Simulation summary

| compound | symmetry | method | result |
|---|---|---|---|
| tetragonal CsGe₂Pt₂ | I4/mmm | r2SCAN+rVV10 | spin polarization P of the electric current (P < 0 for minority spin) 0.0 %; root mean square Fermi velocity 5.60 10⁵ m/s; min. plasma freq. over all directions 1.73 eV; electron mean free path–resistivity product λρ_0 24.6 10⁻¹⁶ Ω m²; ρλ figure of merit along the optimum axis 18.1 10⁻¹⁶ Ω m²; highest ρλ among the transport axes 88.6 10⁻¹⁶ Ω m² |
| monoclinic AuLa₄Pt₂ | C2/c | r²SCAN | spin polarization P of the electric current (P < 0 for minority spin) 0.0 %; min. plasma freq. over all directions 2.02 eV; ħω_p (largest principal component) 2.45 eV; electron mean free path–resistivity product λρ_0 24.7 10⁻¹⁶ Ω m²; ρλ figure of merit along the optimum axis 20.7 10⁻¹⁶ Ω m²; highest ρλ among the transport axes 28.4 10⁻¹⁶ Ω m² |
| tetragonal Cu₂HfSi₂ | I4/mmm | r²SCAN | spin polarization P of the electric current (P < 0 for minority spin) 0.0 % |
| cubic B₁₂Sc | Fm3̄m | r²SCAN | spin polarization P of the electric current (P < 0 for minority spin) 0.0 %; min. plasma freq. over all directions 5.20 eV; ħω_p (largest principal component) 5.20 eV; electron mean free path–resistivity product λρ_0 18.2 10⁻¹⁶ Ω m²; ρλ figure of merit along the optimum axis 18.2 10⁻¹⁶ Ω m²; highest ρλ among the transport axes 18.2 10⁻¹⁶ Ω m² |
| BaCu2Sb2 | P4/nmm | r²SCAN | spin polarization P of the electric current (P < 0 for minority spin) 0.0 %; min. plasma freq. over all directions 2.29 eV; ħω_p (largest principal component) 5.28 eV; electron mean free path–resistivity product λρ_0 19.9 10⁻¹⁶ Ω m²; ρλ figure of merit along the optimum axis 14.9 10⁻¹⁶ Ω m²; highest ρλ among the transport axes 61.2 10⁻¹⁶ Ω m² |
| trigonal BCl₂Nb₂ | P3̄m1 | r2SCAN+rVV10 | spin polarization P of the electric current (P < 0 for minority spin) 0.0 %; root mean square Fermi velocity 6.01 10⁵ m/s; min. plasma freq. over all directions 0.58 eV; electron mean free path–resistivity product λρ_0 21.2 10⁻¹⁶ Ω m²; ρλ figure of merit along the optimum axis 14.3 10⁻¹⁶ Ω m²; highest ρλ among the transport axes 601.3 10⁻¹⁶ Ω m² |
| Hf2BCl2 | R-3m | r2SCAN+rVV10 | spin polarization P of the electric current (P < 0 for minority spin) 0.0 %; root mean square Fermi velocity 7.45 10⁵ m/s; min. plasma freq. over all directions 0.42 eV; electron mean free path–resistivity product λρ_0 22.9 10⁻¹⁶ Ω m²; ρλ figure of merit along the optimum axis 15.3 10⁻¹⁶ Ω m²; ħω_p (largest principal component) 4.90 eV |
| ThB2C | Pmma | GGA-PBE | spin polarization P of the electric current (P < 0 for minority spin) 0.0 % |
| Y2AlSi2 | Immm | GGA-PBE | spin polarization P of the electric current (P < 0 for minority spin) 0.0 % |
| Ni2Po2Br | R-3m | r²SCAN | spin polarization P of the electric current (P < 0 for minority spin) 0.0 % |
| monoclinic CuLa₂Te₄ | P2₁/m | r2SCAN+rVV10 | spin polarization P of the electric current (P < 0 for minority spin) 0.0 %; root mean square Fermi velocity 12.39 10⁵ m/s; min. plasma freq. over all directions 0.11 eV; electron mean free path–resistivity product λρ_0 64.3 10⁻¹⁶ Ω m²; ρλ figure of merit along the optimum axis 21.5 10⁻¹⁶ Ω m²; largest intraband plasma frequency 5.31 eV |
| hexagonal B₂Ir₃Th | P6/mmm | r2SCAN+rVV10 | spin polarization P of the electric current (P < 0 for minority spin) 13 %; root mean square Fermi velocity 6.52 10⁵ m/s; min. plasma freq. over all directions 2.90 eV; electron mean free path–resistivity product λρ_0 13.9 10⁻¹⁶ Ω m²; ρλ figure of merit along the optimum axis 6.3 10⁻¹⁶ Ω m²; highest ρλ among the transport axes 35.2 10⁻¹⁶ Ω m² |